Simulation summary

| formula | symmetry | case | method | remark | result |
|---|---|---|---|---|---|
| CaTlI3 | P21/m | sheet, 3 layers | HSE | - | calculated direct band gap 3.990 eV; hole effective mass m_h* harmonically averaged over directions 1.272 mₑ |
| Ag5ZnIn | #123 | substitutional Si on the In site (Si_In), 1 in every 4 substituted | r²SCAN | - | electronic DOS in a window of about ±0.4 eV centered on the Fermi energy 0.320 states/eV per atom |
| Nb6NiAu | Pm-3 | - | HSE12s | - | electronic DOS in a window of about ±0.4 eV centered on the Fermi energy 0.984 states/eV per atom |
| BaSr2Cu | R-3m | (11-20) surface, 10.9 Å film | r²SCAN+SOC | - | electronic DOS in a window of about ±0.2 eV centered on the Fermi energy 1.286 states/eV per atom |
| La2CoGe2 | #12 | neutral Co-on-Ge antisite (Co_Ge) (9-fold site), relative to the pure elements, supercell of 30 atoms | HSE | doubtful: it includes the strain energy of another functional's geometry | E_form -2.99 eV |
| gallium orthotantalate (010) | #33 | film thickness 9.3 Å | HSE | - | E_vac − E_CBM 4.24 eV |
| Nb3Hg2 | #139 | - | PET-MAD-S 1.6 (machine-learned potential) | - | cell volume per atom 19.1 Å3/atom |
| 1T-hafnium(IV) telluride | #164 | substitutional Fe on the Hf site (Fe_Hf), 1 in every 9 substituted | r²SCAN | doubtful: it includes the strain energy of another functional's geometry | substitution energy E_sub 3.40 eV |